Computed values

| Formula | Symmetry | System | Functional | Static relative permittivity |
|---|---|---|---|---|
| BaPb2F6 | Immm | under an applied pressure of 5 GPa | GGA-PBEsol | 16.2 |